Within r2SCAN+U, MoNb9O25 (C2, No. 5) is found to have a rms displacement along one axis at 298 K (Nb) of 0.068 Å, a rms displacement along one axis at 298 K (Mo) of 0.070 Å and a rms displacement along one axis at 298 K (O) of 0.096 Å. Within DFT (r2SCAN), EuKNaO5Ta (P4/nmm, No. 129) is found to have a rms displacement along one axis at 298 K (K) of 0.158 Å, a rms displacement along one axis at 298 K (Na) of 0.092 Å, a rms displacement along one axis at 298 K (Eu) of 0.074 Å, a rms displacement along one axis at 298 K (Ta) of 0.069 Å and a rms displacement along one axis at 298 K (O) of 0.100 Å. O8PbZr3 (I-42m, No. 121) was studied in DFT (r2SCAN), where its rms displacement along one axis at 298 K (Pb) equals 0.077 Å, its rms displacement along one axis at 298 K (Zr) equals 0.069 Å and its rms displacement along one axis at 298 K (O) equals 0.092 Å. Within r2SCAN+U, BaCuF7Fe (Cc, No. 9) is found to have a rms displacement along one axis at 298 K (Ba) of 0.102 Å, a rms displacement along one axis at 298 K (Cu) of 0.098 Å, a rms displacement along one axis at 298 K (Fe) of 0.086 Å and a rms displacement along one axis at 298 K (F) of 0.118 Å. CsCl-type RuTi was studied in DFT (r2SCAN), where its rms displacement along one axis at 298 K (Ti) equals 0.061 Å and its rms displacement along one axis at 298 K (Ru) equals 0.053 Å. S2Zr (P63mc, No. 186) was studied in r2SCAN+rVV10, where its rms displacement along one axis at 298 K (Zr) equals 0.096 Å and its rms displacement along one axis at 298 K (S) equals 0.086 Å. Ruddlesden–Popper Ba3O7Zr2 was studied in DFT (r2SCAN), where its rms displacement along one axis at 298 K (Ba) equals 0.086 Å, its rms displacement along one axis at 298 K (Zr) equals 0.058 Å and its rms displacement along one axis at 298 K (O) equals 0.105 Å. Within DFT (r2SCAN), Na2LiAlP2 (Cmce) is found to have a rms displacement along one axis at 298 K (Na) of 0.137 Å, a rms displacement along one axis at 298 K (Li) of 0.116 Å, a rms displacement along one axis at 298 K (Al) of 0.087 Å and a rms displacement along one axis at 298 K (P) of 0.090 Å. Hg3Te2Br2 (I213) was studied in r2SCAN+rVV10, where its rms displacement along one axis at 298 K (Hg) equals 0.221 Å, its rms displacement along one axis at 298 K (Te) equals 0.173 Å and its rms displacement along one axis at 298 K (Br) equals 0.182 Å. Within DFT (r2SCAN), AsBe2Ge2P3 (C2, No. 5) is found to have a rms displacement along one axis at 298 K (Be) of 0.087 Å, a rms displacement along one axis at 298 K (Ge) of 0.074 Å, a rms displacement along one axis at 298 K (As) of 0.074 Å and a rms displacement along one axis at 298 K (P) of 0.075 Å. GaAlSb2 (P-4m2) was studied in r2SCAN+rVV10, where its rms displacement along one axis at 298 K (Ga) equals 0.107 Å, its rms displacement along one axis at 298 K (Al) equals 0.105 Å and its rms displacement along one axis at 298 K (Sb) equals 0.098 Å. AsBiCa3 (Pmmn, No. 59) was studied in r2SCAN+rVV10, where its rms displacement along one axis at 298 K (Ca) equals 0.126 Å, its rms displacement along one axis at 298 K (Bi) equals 0.111 Å and its rms displacement along one axis at 298 K (As) equals 0.094 Å. Within DFT (r2SCAN), BaGa2H2 (P-3m1, No. 164) is found to have a rms displacement along one axis at 298 K (Ba) of 0.098 Å, a rms displacement along one axis at 298 K (Ga) of 0.092 Å and a rms displacement along one axis at 298 K (H) of 0.155 Å. chalcopyrite CuGaS2 (I-42d) was studied in DFT (r2SCAN), where its rms displacement along one axis at 298 K (Cu) equals 0.116 Å, its rms displacement along one axis at 298 K (Ga) equals 0.088 Å and its rms displacement along one axis at 298 K (S) equals 0.087 Å. Within DFT (r2SCAN), ZnV2O6 (P-1) is found to have a rms displacement along one axis at 298 K (Zn) of 0.087 Å, a rms displacement along one axis at 298 K (V) of 0.071 Å and a rms displacement along one axis at 298 K (O) of 0.090 Å. Within r2SCAN+rVV10, CdGaSbSe (R3m) is found to have a rms displacement along one axis at 298 K (Cd) of 0.137 Å, a rms displacement along one axis at 298 K (Ga) of 0.113 Å, a rms displacement along one axis at 298 K (Sb) of 0.105 Å and a rms displacement along one axis at 298 K (Se) of 0.116 Å. Se4SnY2 (C2/m, No. 12) was studied in r2SCAN+rVV10, where its rms displacement along one axis at 298 K (Y) equals 0.109 Å, its rms displacement along one axis at 298 K (Sn) equals 0.142 Å and its rms displacement along one axis at 298 K (Se) equals 0.108 Å. Within DFT (r2SCAN), Mg3S2Se (Immm, No. 71) is found to have a rms displacement along one axis at 298 K (Mg) of 0.099 Å, a rms displacement along one axis at 298 K (Se) of 0.081 Å and a rms displacement along one axis at 298 K (S) of 0.083 Å. MnO6Sr2Ta (P21/c, No. 14) was studied in r2SCAN+U, where its rms displacement along one axis at 298 K (Sr) equals 0.086 Å, its rms displacement along one axis at 298 K (Mn) equals 0.061 Å, its rms displacement along one axis at 298 K (Ta) equals 0.055 Å and its rms displacement along one axis at 298 K (O) equals 0.091 Å. Within DFT (r2SCAN), Be2MgN2 (P-3m1, No. 164) is found to have a rms displacement along one axis at 298 K (Mg) of 0.061 Å, a rms displacement along one axis at 298 K (Be) of 0.065 Å and a rms displacement along one axis at 298 K (N) of 0.055 Å. Within r2SCAN+rVV10, AuBiSr2 (Fm-3m, No. 225) is found to have a rms displacement along one axis at 298 K (Sr) of 0.116 Å, a rms displacement along one axis at 298 K (Au) of 0.188 Å and a rms displacement along one axis at 298 K (Bi) of 0.110 Å. hexagonal CdTe was studied in r2SCAN+rVV10, where its rms displacement along one axis at 298 K (Cd) equals 0.159 Å and its rms displacement along one axis at 298 K (Te) equals 0.137 Å. Within DFT (r2SCAN), FeGa3 (P42/mnm) is found to have a rms displacement along one axis at 298 K (Fe) of 0.059 Å and a rms displacement along one axis at 298 K (Ga) of 0.087 Å. CaMn2O4 (Pbcm) was studied in r2SCAN+U, where its rms displacement along one axis at 298 K (Ca) equals 0.074 Å, its rms displacement along one axis at 298 K (Mn) equals 0.070 Å and its rms displacement along one axis at 298 K (O) equals 0.076 Å. Li8NbO6 (P-1) was studied in DFT (r2SCAN), where its rms displacement along one axis at 298 K (Li) equals 0.109 Å, its rms displacement along one axis at 298 K (Nb) equals 0.061 Å and its rms displacement along one axis at 298 K (O) equals 0.080 Å. Within DFT (r2SCAN), O19Ru4Sr7 (C2/m, No. 12) is found to have a rms displacement along one axis at 298 K (Sr) of 0.090 Å, a rms displacement along one axis at 298 K (Ru) of 0.064 Å and a rms displacement along one axis at 298 K (O) of 0.105 Å. Within DFT (r2SCAN), BBaFO3Zn (P-6, No. 174) is found to have a rms displacement along one axis at 298 K (Ba) of 0.095 Å, a rms displacement along one axis at 298 K (Zn) of 0.088 Å, a rms displacement along one axis at 298 K (B) of 0.085 Å, a rms displacement along one axis at 298 K (O) of 0.108 Å and a rms displacement along one axis at 298 K (F) of 0.159 Å. Br6PaTl2 (P21/c, No. 14) was studied in r2SCAN+rVV10, where its rms displacement along one axis at 298 K (Tl) equals 0.222 Å, its rms displacement along one axis at 298 K (Pa) equals 0.162 Å and its rms displacement along one axis at 298 K (Br) equals 0.199 Å. Within DFT (r2SCAN), BaWO4 (P21/c) is found to have a rms displacement along one axis at 298 K (Ba) of 0.097 Å, a rms displacement along one axis at 298 K (W) of 0.075 Å and a rms displacement along one axis at 298 K (O) of 0.105 Å. Within DFT (r2SCAN), CoS5U2 (C2/c, No. 15) is found to have a rms displacement along one axis at 298 K (Co) of 0.112 Å, a rms displacement along one axis at 298 K (U) of 0.086 Å and a rms displacement along one axis at 298 K (S) of 0.093 Å. GeNi8Si7 (P-1, No. 2) was studied in DFT (r2SCAN), where its rms displacement along one axis at 298 K (Ni) equals 0.067 Å, its rms displacement along one axis at 298 K (Ge) equals 0.067 Å and its rms displacement along one axis at 298 K (Si) equals 0.070 Å. Within r2SCAN+U, Cr2MnNiO6 (R3, No. 146) is found to have a rms displacement along one axis at 298 K (Ni) of 0.060 Å, a rms displacement along one axis at 298 K (Mn) of 0.050 Å, a rms displacement along one axis at 298 K (Cr) of 0.052 Å and a rms displacement along one axis at 298 K (O) of 0.063 Å.